Simulation summary

rhombohedral AgScSe2 (R-3m, no. 166) (temperature: 600, bands: hse06, doping: 21) was studied in Boltzmann transport at a constant relaxation time (r2SCAN's bands fitted to HSE06's, with spin-orbit coupling), where its CRTA Seebeck coefficient α at a p-type doping level of 10²¹ cm⁻³ and 600 K equals 96 μV K⁻¹, its conductivity effective mass m*c at 600 K for a hole concentration of 10²¹ cm⁻³ equals 0.55 m_e, its Nv*K* (p = 10²¹ cm⁻³, T = 600 K) equals 5.4, its p-type PF_max (600 K, τ = 10 fs) equals 48.8 μW/(cm K²), its peak thermoelectric power factor (PF) for holes along the most favourable axis at 600 K with a constant relaxation time of 10 fs equals 62.3 μW/(cm K²) and its p-type PF_best/PF_worst at 600 K and the optimal doping for the best axis equals 1.5.

KSn2SbSe6 (P-31m) (temperature: 600, bands: hse06, doping: 21) was studied in Boltzmann transport at a constant relaxation time (r2SCAN's bands fitted to HSE06's, with spin-orbit coupling), where its CRTA Seebeck coefficient α at a p-type doping level of 10²¹ cm⁻³ and 600 K equals 96 μV K⁻¹, its conductivity effective mass m*c at 600 K for a hole concentration of 10²¹ cm⁻³ equals 1.14 m_e, its Nv*K* (p = 10²¹ cm⁻³, T = 600 K) equals 1.8, its p-type PF_max (600 K, τ = 10 fs) equals 33.1 μW/(cm K²), its peak thermoelectric power factor (PF) for holes along the most favourable axis at 600 K with a constant relaxation time of 10 fs equals 49.3 μW/(cm K²) and its p-type PF_best/PF_worst at 600 K and the optimal doping for the best axis equals 34.3.

Within Boltzmann transport at a constant relaxation time (r2SCAN's bands fitted to HSE06's, with spin-orbit coupling), K2SbAsS4 (Pc) (temperature: 600, bands: hse06, doping: 21) is found to have a CRTA Seebeck coefficient α at a p-type doping level of 10²¹ cm⁻³ and 600 K of 130 μV K⁻¹, a conductivity effective mass m*c at 600 K for a hole concentration of 10²¹ cm⁻³ of 3.23 m_e, a Nv*K* (p = 10²¹ cm⁻³, T = 600 K) of 0.7, a p-type PF_max (600 K, τ = 10 fs) of 14.8 μW/(cm K²), a peak thermoelectric power factor (PF) for holes along the most favourable axis at 600 K with a constant relaxation time of 10 fs of 42.8 μW/(cm K²) and a p-type PF_best/PF_worst at 600 K and the optimal doping for the best axis of 81.9.

Tl9BiTe6 (I4/m) (temperature: 600, bands: hse06, doping: 21) was studied in Boltzmann transport at a constant relaxation time (r2SCAN's bands fitted to HSE06's, with spin-orbit coupling), where its CRTA Seebeck coefficient α at a p-type doping level of 10²¹ cm⁻³ and 600 K equals 56 μV K⁻¹, its conductivity effective mass m*c at 600 K for a hole concentration of 10²¹ cm⁻³ equals 0.71 m_e, its Nv*K* (p = 10²¹ cm⁻³, T = 600 K) equals 1.6, its p-type PF_max (600 K, τ = 10 fs) equals 29.9 μW/(cm K²), its peak thermoelectric power factor (PF) for holes along the most favourable axis at 600 K with a constant relaxation time of 10 fs equals 40.0 μW/(cm K²) and its p-type PF_best/PF_worst at 600 K and the optimal doping for the best axis equals 1.7.

Within Boltzmann transport at a constant relaxation time (r2SCAN's bands fitted to HSE06's, with spin-orbit coupling), As2S3 (R-3m) (temperature: 600, bands: hse06, doping: 21) is found to have a CRTA Seebeck coefficient α at a p-type doping level of 10²¹ cm⁻³ and 600 K of 129 μV K⁻¹, a conductivity effective mass m*c at 600 K for a hole concentration of 10²¹ cm⁻³ of 0.74 m_e, a Nv*K* (p = 10²¹ cm⁻³, T = 600 K) of 6.2, a p-type PF_max (600 K, τ = 10 fs) of 66.8 μW/(cm K²), a peak thermoelectric power factor (PF) for holes along the most favourable axis at 600 K with a constant relaxation time of 10 fs of 78.5 μW/(cm K²) and a p-type PF_best/PF_worst at 600 K and the optimal doping for the best axis of 1.8.

tetragonal LiCuTe (I-4c2, no. 120) (temperature: 600, bands: hse06, doping: 21) was studied in Boltzmann transport at a constant relaxation time (r2SCAN's bands fitted to HSE06's, without spin-orbit coupling), where its CRTA Seebeck coefficient α at a p-type doping level of 10²¹ cm⁻³ and 600 K equals 94 μV K⁻¹, its conductivity effective mass m*c at 600 K for a hole concentration of 10²¹ cm⁻³ equals 0.58 m_e, its Nv*K* (p = 10²¹ cm⁻³, T = 600 K) equals 4.9, its p-type PF_max (600 K, τ = 10 fs) equals 47.7 μW/(cm K²), its peak thermoelectric power factor (PF) for holes along the most favourable axis at 600 K with a constant relaxation time of 10 fs equals 51.1 μW/(cm K²) and its p-type PF_best/PF_worst at 600 K and the optimal doping for the best axis equals 1.1.

Within Boltzmann transport at a constant relaxation time (r2SCAN's bands fitted to HSE06's, with spin-orbit coupling), Zn2TiGeN4 (I-4) (temperature: 600, bands: hse06, doping: 21) is found to have a CRTA Seebeck coefficient α at a p-type doping level of 10²¹ cm⁻³ and 600 K of 222 μV K⁻¹, a conductivity effective mass m*c at 600 K for a hole concentration of 10²¹ cm⁻³ of 3.17 m_e, a Nv*K* (p = 10²¹ cm⁻³, T = 600 K) of 2.5, a p-type PF_max (600 K, τ = 10 fs) of 43.8 μW/(cm K²), a peak thermoelectric power factor (PF) for holes along the most favourable axis at 600 K with a constant relaxation time of 10 fs of 45.9 μW/(cm K²) and a p-type PF_best/PF_worst at 600 K and the optimal doping for the best axis of 1.1.

Within Boltzmann transport at a constant relaxation time (r2SCAN's bands fitted to HSE06's, with spin-orbit coupling), L21 Fe2TaAl (temperature: 600, bands: hse06, doping: 21) is found to have a CRTA Seebeck coefficient α at a p-type doping level of 10²¹ cm⁻³ and 600 K of 91 μV K⁻¹, a conductivity effective mass m*c at 600 K for a hole concentration of 10²¹ cm⁻³ of 0.62 m_e, a Nv*K* (p = 10²¹ cm⁻³, T = 600 K) of 4.2, a p-type PF_max (600 K, τ = 10 fs) of 36.6 μW/(cm K²), a peak thermoelectric power factor (PF) for holes along the most favourable axis at 600 K with a constant relaxation time of 10 fs of 36.6 μW/(cm K²) and a p-type PF_best/PF_worst at 600 K and the optimal doping for the best axis of 1.0.

Within Boltzmann transport at a constant relaxation time (r2SCAN's bands fitted to HSE06's, with spin-orbit coupling), Li3Hf3Ta2Co5Ge5 (R3m) (temperature: 600, bands: hse06, doping: 21) is found to have a CRTA Seebeck coefficient α at a p-type doping level of 10²¹ cm⁻³ and 600 K of 169 μV K⁻¹, a conductivity effective mass m*c at 600 K for a hole concentration of 10²¹ cm⁻³ of 2.14 m_e, a Nv*K* (p = 10²¹ cm⁻³, T = 600 K) of 2.2, a p-type PF_max (600 K, τ = 10 fs) of 37.8 μW/(cm K²), a peak thermoelectric power factor (PF) for holes along the most favourable axis at 600 K with a constant relaxation time of 10 fs of 49.7 μW/(cm K²) and a p-type PF_best/PF_worst at 600 K and the optimal doping for the best axis of 3.3.

Within Boltzmann transport at a constant relaxation time (r2SCAN's bands fitted to HSE06's, with spin-orbit coupling), rhombohedral BaCeAs2 (R-3m, no. 166) (temperature: 600, bands: hse06, doping: 21) is found to have a CRTA Seebeck coefficient α at a p-type doping level of 10²¹ cm⁻³ and 600 K of 148 μV K⁻¹, a conductivity effective mass m*c at 600 K for a hole concentration of 10²¹ cm⁻³ of 1.09 m_e, a Nv*K* (p = 10²¹ cm⁻³, T = 600 K) of 4.5, a p-type PF_max (600 K, τ = 10 fs) of 56.4 μW/(cm K²), a peak thermoelectric power factor (PF) for holes along the most favourable axis at 600 K with a constant relaxation time of 10 fs of 66.6 μW/(cm K²) and a p-type PF_best/PF_worst at 600 K and the optimal doping for the best axis of 1.3.

monoclinic CsKSb2S4 (C2, no. 5) (temperature: 600, bands: hse06, doping: 21) was studied in Boltzmann transport at a constant relaxation time (r2SCAN's bands fitted to HSE06's, with spin-orbit coupling), where its CRTA Seebeck coefficient α at a p-type doping level of 10²¹ cm⁻³ and 600 K equals 116 μV K⁻¹, its conductivity effective mass m*c at 600 K for a hole concentration of 10²¹ cm⁻³ equals 2.57 m_e, its Nv*K* (p = 10²¹ cm⁻³, T = 600 K) equals 0.8, its p-type PF_max (600 K, τ = 10 fs) equals 15.5 μW/(cm K²), its peak thermoelectric power factor (PF) for holes along the most favourable axis at 600 K with a constant relaxation time of 10 fs equals 38.3 μW/(cm K²) and its p-type PF_best/PF_worst at 600 K and the optimal doping for the best axis equals 10.3.

Within Boltzmann transport at a constant relaxation time (r2SCAN's bands fitted to HSE06's, with spin-orbit coupling), cubic RhPTe (P213, no. 198) (temperature: 600, bands: hse06, doping: 21) is found to have a CRTA Seebeck coefficient α at a p-type doping level of 10²¹ cm⁻³ and 600 K of 87 μV K⁻¹, a conductivity effective mass m*c at 600 K for a hole concentration of 10²¹ cm⁻³ of 0.43 m_e, a Nv*K* (p = 10²¹ cm⁻³, T = 600 K) of 6.8, a p-type PF_max (600 K, τ = 10 fs) of 58.1 μW/(cm K²), a peak thermoelectric power factor (PF) for holes along the most favourable axis at 600 K with a constant relaxation time of 10 fs of 58.1 μW/(cm K²) and a p-type PF_best/PF_worst at 600 K and the optimal doping for the best axis of 1.0.

Within Boltzmann transport at a constant relaxation time (r2SCAN's bands fitted to HSE06's, with spin-orbit coupling), CuBO2 delafossite (temperature: 600, bands: hse06, doping: 21) is found to have a CRTA Seebeck coefficient α at a p-type doping level of 10²¹ cm⁻³ and 600 K of 225 μV K⁻¹, a conductivity effective mass m*c at 600 K for a hole concentration of 10²¹ cm⁻³ of 1.25 m_e, a Nv*K* (p = 10²¹ cm⁻³, T = 600 K) of 10.4, a p-type PF_max (600 K, τ = 10 fs) of 114.4 μW/(cm K²), a peak thermoelectric power factor (PF) for holes along the most favourable axis at 600 K with a constant relaxation time of 10 fs of 128.7 μW/(cm K²) and a p-type PF_best/PF_worst at 600 K and the optimal doping for the best axis of 1.5.

Within a constant relaxation time in r2SCAN with spin-orbit coupling, tetragonal Cu2CdSiS4 (I-42m, no. 121) (temperature: 600, doping: 21) is found to have a CRTA Seebeck coefficient α at a p-type doping level of 10²¹ cm⁻³ and 600 K of 202 μV K⁻¹.

Within Boltzmann transport at a constant relaxation time (r2SCAN's bands fitted to HSE06's, with spin-orbit coupling), cubic As4S3 (P213, no. 198) (temperature: 600, bands: hse06, doping: 21) is found to have a CRTA Seebeck coefficient α at a p-type doping level of 10²¹ cm⁻³ and 600 K of 179 μV K⁻¹, a conductivity effective mass m*c at 600 K for a hole concentration of 10²¹ cm⁻³ of 13.36 m_e, a Nv*K* (p = 10²¹ cm⁻³, T = 600 K) of 0.2, a p-type PF_max (600 K, τ = 10 fs) of 6.8 μW/(cm K²), a peak thermoelectric power factor (PF) for holes along the most favourable axis at 600 K with a constant relaxation time of 10 fs of 6.8 μW/(cm K²) and a p-type PF_best/PF_worst at 600 K and the optimal doping for the best axis of 1.0.